First-principles data

Potassium replacing silicon (KSi) in beta-Si₃N₄ (P6₃/m, #176) (q = -3, K displaced from the lattice site on relaxation, similar to a vacancy–interstitial complex) was studied in DFT-HSE06 (remark: its small supercell probably lowers the symmetry; rough, as a distortion around the defect is nearly unstable), where its K–N stretching force constant for the nearest N among the neighbors of K and of its initial site equals 4.6 eV/Å², its spring constant for stretching between potassium and the 2nd closest nitrogen atom adjacent to it or to its initial position equals 2.9 eV/Å², its K–N bond-stretching force constant (3rd to 4th closest N atoms among the neighbours of K and of its original site) equals 1.5 eV/Å² and its longitudinal spring constant between potassium and its 5th nearest nitrogen atom among the neighbors of its relaxed and initial positions equals -0.2 eV/Å².